Simulation summary

formula & space group & method & K$_0$ [GPa] \\
\hline
monoclinic Bi$_8$O$_8$Te$_3$Se & C2/m & SevenNet-l3i5 (machine-learned potential) & 68 \\
monoclinic HgMgZn$_4$S$_4$Se$_2$ & Cm & PET-OMAD-S (machine-learned potential) & 64 \\
Ta3Nb & Fm-3m & r2SCAN & 198 \\
monoclinic ordered In$_{0.5}$Ga$_{0.5}$S$_{0.5}$Se$_{0.5}$ & Cm & PET-OMAD-S+D3(BJ) (machine-learned potential) & 37 \\
monoclinic ordered Zn$_{0.5}$Cd$_{0.5}$S$_{0.5}$Se$_{0.375}$Te$_{0.125}$ & Pm & Stillinger-Weber (force field) & 69 \\
trigonal In$_2$AlNP$_2$ & P3m1 & PBEsol & 87 \\
cubic ordered GaSb$_{0.25}$As$_{0.75}$ & P$\bar{4}$3m & PET-OMat-S (machine-learned potential) & 54 \\
trigonal GaAlNP & P3m1 & PBEsol & 110 \\
orthorhombic cadmium manganese sulfide CdMnS$_2$ & Pmn2$_1$ & SevenNet-l3i5 (machine-learned potential) & 58 \\
SnSi2Ge3 & P3m1 & PBEsol & 69 \\
ZrInN2 & P4/mmm & r2SCAN & 202 \\
orthorhombic thorium phosphide ThP$_2$ & Pnma & PET-OMat-S (machine-learned potential) & 98 \\